Calculated properties

We ran BEEF-vdW on rev-vdW-DF2 geometries on an ordered monolayer of the carboxylic acid C13H26O2 (R-COOH → RCOO* + H*, R = dodecyl, H* on a surface anion) on bare tetragonal SrTiO3(001), TiO2-ended (remark: not checked against measurements; a small difference, which magnifies errors) and found that its incremental reaction energy per added molecule (3.30 → 4.95 nm⁻², negative if exothermic) is -1.1 eV.
We ran BEEF-vdW on rev-vdW-DF2 geometries on an ordered monolayer of the carboxylic acid C9H18O2 (R-COOH → RCOO* + H*, R = octyl, H* on a surface anion) on clean rutile TiO$_{2}$(110) (remark: not checked against measurements; sensitive to the slab's thickness; a small difference, which magnifies errors; at one density or more, not every molecule is bonded to the surface; at one density or more, protons moved, so the layer isn't quite the equation's product) and found that its incremental reaction energy per added molecule (3.49 → 5.23 nm⁻², negative if exothermic) is -0.9 eV.
When an ordered monolayer of the carboxylic acid C5H10O2 (R-COOH → RCOO* + ½ H2, R = butyl) on bare CoSi2(111), ending in a Si-Co-Si trilayer is calculated with BEEF-vdW on rev-vdW-DF2 geometries (remark: not checked against measurements; a small difference, which magnifies errors; at one density or more, includes a rearrangement of the surface), the incremental reaction energy per added molecule (4.10 → 5.47 nm⁻², negative if exothermic) is 1.7 eV.
We ran r2SCAN+rVV10 on rev-vdW-DF2 geometries on an ordered monolayer of the carboxylic acid C9H18O2 (R-COOH → RCOO* + ½ H2, R = octyl) on bare Al(111) (remark: not checked against measurements; a thicker slab binds a little more weakly; a small difference, which magnifies errors) and found that its incremental reaction energy per added molecule (3.63 → 4.15 nm⁻², negative if exothermic) is -2.4 eV and its incremental reaction energy per added molecule (4.15 → 4.84 nm⁻², negative if exothermic) is -2.3 eV.
We ran BEEF-vdW on rev-vdW-DF2 geometries on an ordered monolayer of the phosphonic acid C11H25O3P (R-PO(OH)2 → RPO3H* + ½ H2, R = undecyl) on pristine (111) facet of Pt (remark: not checked against measurements; a small difference, which magnifies errors; at one density or more, includes a rearrangement of the surface) and found that its incremental reaction energy per added molecule (4.28 → 5.00 nm⁻², negative if exothermic) is 0.7 eV.
When an ordered monolayer of the alcohol C4H10O (R-OH → RO* + H*, R = butyl, H* on a surface anion) on pristine (100) face of MgO is calculated with BEEF-vdW on rev-vdW-DF2 geometries (remark: not checked against measurements; a small difference, which magnifies errors; at one density or more, protons moved, so the layer isn't quite the equation's product), the incremental reaction energy per added molecule (3.25 → 3.79 nm⁻², negative if exothermic) is -0.6 eV and the incremental reaction energy per added molecule (3.79 → 4.55 nm⁻², negative if exothermic) is -1.1 eV.
We ran r2SCAN+rVV10 on rev-vdW-DF2 geometries on an ordered monolayer of the carboxylic acid C5H10O2 (R-COOH → RCOO* + ½ H2, R = butyl) on pristine (10$\bar{1}$0) facet of Ru (remark: not checked against measurements; a small difference, which magnifies errors) and found that its incremental reaction energy per added molecule (3.49 → 4.36 nm⁻², negative if exothermic) is -2.3 eV.
When an ordered monolayer of the carboxylic acid C19H38O2 (R-COOH → RCOO* + H*, R = octadecyl, H* on a surface anion) on bare (0001) surface of α-Al$_{2}$O$_{3}$ is calculated with optB88-vdW on rev-vdW-DF2 geometries (remark: not checked against measurements; a small difference, which magnifies errors), the incremental reaction energy per added molecule (2.56 → 3.41 nm⁻², negative if exothermic) is -5.0 eV.
We ran optB88-vdW on rev-vdW-DF2 geometries on an ordered monolayer of the thiol C6HF5S (R-SH → RS* + H*, R = pentafluorophenyl, H* on a surface anion) on bare rutile SnO2(110) (remark: not checked against measurements; sensitive to the slab's thickness; a small difference, which magnifies errors) and found that its incremental reaction energy per added molecule (1.86 → 2.33 nm⁻², negative if exothermic) is -1.7 eV and its incremental reaction energy per added molecule (2.33 → 3.11 nm⁻², negative if exothermic) is -1.6 eV.
When an ordered monolayer of the alkyne C8H6 (R-C≡CH → RCC* + ½ H2, R = phenyl) on pristine (111) facet of Au is calculated with BEEF-vdW on rev-vdW-DF2 geometries (remark: not checked against measurements; without the herringbone reconstruction; a small difference, which magnifies errors), the incremental reaction energy per added molecule (3.43 → 3.92 nm⁻², negative if exothermic) is 0.6 eV and the incremental reaction energy per added molecule (3.92 → 4.58 nm⁻², negative if exothermic) is 0.0 eV.
When an ordered monolayer of the amine C12H27N (R-NH2 → RNH2*, R = dodecyl) on bare RuAl(110) is calculated with BEEF-vdW on rev-vdW-DF2 geometries (remark: not checked against measurements; r2SCAN+rVV10's magnetism here may be an artefact; a small difference, which magnifies errors), the incremental reaction energy per added molecule (3.19 → 3.99 nm⁻², negative if exothermic) is -0.8 eV and the incremental reaction energy per added molecule (3.99 → 5.32 nm⁻², negative if exothermic) is -1.0 eV.
We ran optB88-vdW on rev-vdW-DF2 geometries on an ordered monolayer of the carboxylic acid C19H38O2 (R-COOH → RCOO* + ½ H2, R = octadecyl) on pristine (100) face of ZrN (remark: not checked against measurements; a small difference, which magnifies errors) and found that its incremental reaction energy per added molecule (3.18 → 3.82 nm⁻², negative if exothermic) is -5.8 eV and its incremental reaction energy per added molecule (3.82 → 4.77 nm⁻², negative if exothermic) is -4.9 eV.
We ran optB88-vdW on rev-vdW-DF2 geometries on an ordered monolayer of the carboxylic acid C8H8O2 (R-COOH → RCOO* + H*, R = benzyl, H* on a surface anion) on pristine (10$\bar{1}$0) face of GaN (remark: not checked against measurements; a small difference, which magnifies errors) and found that its incremental reaction energy per added molecule (2.43 → 3.04 nm⁻², negative if exothermic) is -4.0 eV and its incremental reaction energy per added molecule (3.04 → 4.06 nm⁻², negative if exothermic) is -2.7 eV.
We ran r2SCAN+rVV10 on rev-vdW-DF2 geometries on an ordered monolayer of the carboxylic acid C9H18O2 (R-COOH → RCOO* + ½ H2, R = octyl) on pristine (111) facet of Rh (remark: not checked against measurements; a small difference, which magnifies errors) and found that its incremental reaction energy per added molecule (4.02 → 4.60 nm⁻², negative if exothermic) is -1.5 eV and its incremental reaction energy per added molecule (4.60 → 5.36 nm⁻², negative if exothermic) is -1.3 eV.
When an ordered monolayer of the alkyne C12H5F17 (R-C≡CH → RCC* + ½ H2, R = 1H,1H,2H,2H-perfluorodecyl) on bare Co(0001) is calculated with r2SCAN+rVV10 on rev-vdW-DF2 geometries (remark: not checked against measurements; a small difference, which magnifies errors), the incremental reaction energy per added molecule (2.72 → 3.17 nm⁻², negative if exothermic) is -4.3 eV and the incremental reaction energy per added molecule (3.17 → 3.81 nm⁻², negative if exothermic) is -2.2 eV.